Simulation summary

We ran ωB97X-D3(BJ) on gaseous RhH(C2H4)2(acac)I (acac: acetylacetonate) (remark: a species has a lower, rearranged form) and found that its net dipole moment is 6.00 D.
When interstitial Co in sapphire (alumina) (charge 0, spin 1/2, about C1 symmetry, nucleus: O with 4 Al at 1.89 to 2.00 Å and 1 Co at 2.24 Å, 2.24 Å from the atom with the most spin) is calculated with r2SCAN on HSE06 geometries (remark: this charge is never the stable one), the ¹⁷O quadrupole coupling constant is 1.97 MHz and the integrated spin magnetization in the atom's Voronoi volume is 0.025 electrons.
We ran DFT-HSE06 on a Si–vacancy defect pair (Si_As–Vac_Ga) in gallium arsenide (charge -1, spin 1/2, about Cs symmetry, nucleus: Si with 3 Ga at 2.40 Å, part of the defect, 4.15 Å from the atom with the most spin) (remark: this charge is never the stable one) and found that its integrated spin magnetization in the atom's Voronoi volume is -0.003 electrons and its p-projected spin magnetization within the atom's PAW sphere is -0.001 electrons.
When a vacancy–H defect pair (Vac_N–H_i) in β-silicon nitride (N site with Si coordination number 3 and average bond distance 1.73 Å, supercell moment 0 μB for charge +2, 1 μB for charge +1) is calculated with HISS (remark: one charge is never the lowest (negative U); such values missed their lab check), the E_rel (q = +2, from the q = +1 geometry) is 1.71 eV and the E_rel (q = +1, from the q = +2 geometry) is 1.68 eV.
When the reaction Sr* + F* + HNMe2(g) → Sr(NMe2)* + HF(g) at a top Sr atom (originally bonded to 7 F) on SrF2(111) facet (surface area of 1.29 nm² per cell) is calculated with ωB97M-V//r2SCAN+rVV10 (remark: not checked against measurements), the energy of reaction for ligand uptake is 2.22 eV.
When an H atom (neighbours Ga at 1.79 Å (which has 4 O), In at 1.84 Å (5 O); nearest O at 2.47 and 2.49 Å) at an O vacancy with one H 4.2 Å away (charge 0; as H on metal; the missing O was bonded to 1 In and 2 Ga; the metals nearest to the vacant site are In at 1.9 Å, Zn at 2.0 Å, In at 2.4 Å, In at 2.5 Å and Ga at 3.4 Å) in amorphous oxide with a metal composition of In:Ga:Zn = 4:1:1 is calculated with DFT-r2SCAN (remark: a learned potential made the glass; the structure isn't a minimum in HSE06; this form is never the stable one in HSE06), the integrated s spin density within the atom's PAW sphere is 0.002 electrons.
We ran LAK on r2SCAN geometries on an In atom (bonded to 6 O at 2.11 to 2.22 Å) in amorphous oxide with a metal composition of In:Ga:Zn = 1:2:1 (quenched structure 8, no defects) (remark: such values missed their lab check, which had only other elements; a learned potential made the glass) and found that its ¹¹⁵In NQCC (C_Q) is -87 MHz.
When initially unpassivated iridium (100) surface with chlorine adsorbed to an areal density of 0.9 atoms/nm² (surface area of 1.18 nm² per cell) is calculated with r2SCAN+rVV10, the initial mean Bader charge of surface Ir later bonded to 1 added Cl is -0.06 e, the mean Bader charge of surface Ir bonded to 1 added Cl, after modification is 0.10 e, the average initial length of the Ir–Ir back bonds left unbroken by the modification, for surface Ir atoms that bond to 1 added Cl is 2.673 angstrom and the mean Ir–Ir back-bond length after modification, intact back bonds of surface Ir bonded to 1 added Cl is 2.714 angstrom.
When vapor-phase BCl3 addition to OsO4 producing OsO3(BCl2O)Cl is calculated with ωB97M-V//ωB97X-D3(BJ) (remark: not checked against measurements; DFT didn't confirm the whole path), the TS enthalpy at 298 K relative to separated reactants (singlet pathway, step 1 of 2) is 24.7 kJ mol⁻¹.
When the bimolecular gas-phase exchange HfF4 + BBr3 → HfBrF3 + BBr2F is calculated with r2SCAN-D4//ωB97X-D3(BJ) (remark: not checked against measurements; part of the path wasn't followed, so the barrier may be higher), the ΔH‡ (298 K, singlet, vs. separated reactants) is -9.0 kJ mol⁻¹.
When the reaction GeCl3* + H* → GeCl2* + HCl(g) (elimination from an adsorbed fragment; the group's Cl leaves with the other site's H) at the two atoms of one dimer (Si-GeCl3 and Si-H) on otherwise hydrogen-covered, 2×1-reconstructed (001) surface of silicon (in-plane supercell area of 2.36 nm²) is calculated with rev-vdW-DF2//r2SCAN+rVV10 (remark: not checked against measurements; the saddle may be that of another motion), the energy barrier is 2.44 eV.
When a Hf–vacancy defect pair (Hf_In–Vac_Ga) in IGZO [P2/m] (ordered-cation cell, In site, coordination number 6 (O), d_avg = 2.19 Å, M = 1 μB (q = +1), M = 2 μB (q = 0), metastable at q = +1) is calculated with DD-r2SCAN (remark: may be a broken-symmetry spin state; one charge is never the lowest (negative U); such values missed their lab check), the vertical optical emission energy, conduction band to defect, charge +1 before capture is 1.80 eV, the vertical defect-to-conduction-band transition energy, initial charge 0 is 4.04 eV and the vertical absorption energy for exciting a valence band electron to the defect at charge +1 is 2.29 eV.
When the gas-phase dissociative ionization of the W(CO)5–pyridine complex to the pyridine radical cation, neutral W(CO)5 and 2 electrons (py: pyridine) is calculated with r2SCAN-D4//ωB97X-D3(BJ) (remark: not checked against measurements), the 0 K thermochemical threshold energy is 10.51 eV.
We ran rev-vdW-DF2 on the band of the torsion of OH bonded to Si (the 3rd highest in wavenumber of 3 such; one mode per cell) at the reacting site after the step O-Mo(NMe2)3* → O-MoH(NMe2)2* + MeN=CH2 (earlier: Mo(NMe2)4 binds at O-H and loses NMe2 as HNMe2) on α-cristobalite SiO2(101) with 4.9 single silanols per nm² (1.6 nm² cell) (remark: not checked against measurements; the product may have lower forms) and found that its per-cell infrared absorption intensity for light polarized normal to the surface is 0.5 km/mol.
When a C atom (in C2H5; bonded to 3 H and C) of the adsorbed product of the step ZnEt2 → ZnEt* + Et* on uncovered (111) face of nickel (adsorbate coverage of 1.20 per nm²) is calculated with PBEsol ΔSCF on r2SCAN+rVV10 geometries (remark: its lab check passed, but had no case like this; the product may have lower forms), the BE(C 1s) relative to the Fermi edge with single-line experimental calibration is 284.23 eV.
We ran ωB97M-V/C-PCM//B3LYP-D4 on the breaking of the Hf-O bond in a cluster model of HfO2, HfF3-OHf(OH)3, by aqueous H2O2 along a pathway that preserves the latter's O-O bond (3 additional explicit water molecules, 1 M etchant, pathway in which the metal first binds the incoming group) (remark: this method missed its lab check; the metal has fewer neighbors than in many solids, so may react far more easily than its film; the metal may hold too few waters; ωB97M-V's barriers on metals are below measured ones; forms with a further bridge, which can be much lower, were left out) and found that its ΔG‡ at 25 °C (maximum rise in G from the reactants or any prior minimum) is 69.0 kJ mol⁻¹ and its log10 of the reaction rate per bond in 1/s from the Eyring equation at 25 °C with 1 M etchant is 0.7.
When N_O defect near the interface between amorphous SiO2 and the amorphous InGaZnO4 beneath it (5.5 Å into the amorphous SiO2 from interface 1, at a site bonded to 2 Si, Fermi level at the VBM of amorphous InGaZnO4, against N2 molecules and O2 molecules) is calculated with DFT-r2SCAN (remark: one site in one model; not checked against measurements), the formation energy, charge state +1 is 5.27 eV, the formation energy, charge state 0 is 5.30 eV and the formation energy, charge state -1 is 7.26 eV.
We ran PBEsol ΔSCF on r2SCAN geometries on a B–F defect pair (B_C–F_i) in 4H-silicon carbide (4H polytype, charge +2, on the C site with 4 Si at 1.89 Å, atom: Si with 3 C at 1.82 to 1.83 Å and 1 F at 1.85 Å, 1.9 Å from the defect) (remark: such values missed their lab check; the frozen core may make Si's shifts 10 to 20% too large) and found that its Si 2p core-level shift relative to the same site in the perfect crystal is 1.78 eV and its Si 2p BE shift referenced to the mean over Si sites in the pristine host is 1.80 eV.
We ran DFT-HSE06 on H_i in the interfacial region of HfSiO4 on Si(001) (3.7 Å into the Si from interface 1, the upper (001) face of Si against HfSiO4, bonded to 2 Si at charge +1, bonded to 1 Si at charge -1) (remark: one site in one model; a metastable level; its depth differs with its charge; this method missed its lab check; includes rebonding) and found that its vertical charge transition level above the Si VBM (charge +1 → 0) is 1.11 eV, its Franck-Condon shift in the final state of the +1 → 0 charge transition is 0.41 eV, its vertical charge transition level above the Si VBM (charge 0 → +1) is 0.46 eV, its Franck-Condon shift in the final state of the 0 → +1 charge transition is 0.24 eV and its mass-weighted distortion ΔQ (+1/0) is 6.0 amu^½ Å.
When a shorted capacitor of polar (Pca21) ZrO2 (001) between Ti-ended TiN(111) electrodes (8 cation planes thick, rock-salt TiN strained to fit the film, abrupt single-domain model, polarization counted from cubic fluorite, with 1/2 F added for each outermost cation at its top interface, polarized toward the top interface) is calculated with PBEsol with a finer k-mesh on r2SCAN+rVV10 geometries (remark: not checked against measurements; includes any change in the interface's reconstruction), the energy change from the stoichiometric interface (relative to F2 at 0 K, uncorrected) is -4.54 eV per F added.
We ran RPBE on Mo segregated at the Σ9 (221)[1-10] symmetric tilt grain boundary in fcc Rh (one solute per 0.87 nm² of boundary area) (remark: the same calculation in r2SCAN missed its lab check) and found that its E_seg at the most favorable segregation site, relative to a substitutional site in bulk Rh (negative if bound) is -0.15 eV.
When the reaction NiCp(NO)(g) + 2 SiH2I2(g) → NiSi(s) + CpH(g) + SiI4(g) + 1/2 H2(g) + 1/2 N2(g) + H2O(g) is calculated with rev-vdW-DF2 (remark: this method missed its lab check, putting depositions too far uphill), the reaction energy (electronic) is -3.55 eV, the free energy of reaction, ΔGr, at 200 °C and a partial pressure of 1 bar for each gas is -3.87 eV, the free energy of reaction, ΔGr, at 300 °C and a partial pressure of 1 bar for each gas is -3.97 eV and the free energy of reaction, ΔGr, at 400 °C and a partial pressure of 1 bar for each gas is -4.07 eV.
We ran HSE06 on r2SCAN+rVV10 geometries on a bilayer of H-WSeTe (Se-W-Te from the bottom) on H-WSeTe (Te-W-Se from the bottom) in AbA BaB stacking (stacking sequence read from the bottom up, capital letters denote anions) (remark: not checked against measurements) and found that its VBM at Γ relative to the vacuum level above is -4.479 eV, its layer-projected weight of the valence band maximum (VBM) on layer 1 from the bottom is 50 %, its layer-projected weight of the valence band maximum (VBM) on layer 2 from the bottom is 50 %, its vacuum-aligned CBM at K (top-side vacuum reference) is -3.103 eV, its fraction of the CBM probability density in layer 1 from the bottom is 50 % and its fraction of the CBM probability density in layer 2 from the bottom is 50 %.
We ran DFT-HSE06 on a Ta–Y defect pair (Ta_Hf–Y_Hf) in o-hafnium oxide [Pca21] (charge -1, spin 1/2, about C1 symmetry, nucleus: Hf with 7 O at 1.99 to 2.25 Å, 3.93 Å from the atom with the most spin) (remark: hardly checked against measurements for such a metal; the electron may be partly the host's own; the isotropic part lacks core polarization) and found that its ¹⁷⁷Hf Fermi contact hyperfine interaction is 7.81 MHz and its dipolar ¹⁷⁷Hf hyperfine coupling constant T (A∥ = a_iso + 2T) is 0.52 MHz.